DFT results

crystal, space group, theory, result
Na3BrCl2, P-3m1, r2SCAN, m_e* in the ab plane 0.39 m_e; electron effective mass along the c axis 0.38 m_e
RhMgPr, Pnma, r2SCAN, mean Bader charge on praseodymium atoms 1.28 e; mean Bader charge on magnesium atoms 1.37 e; mean Bader charge on rhodium atoms -2.66 e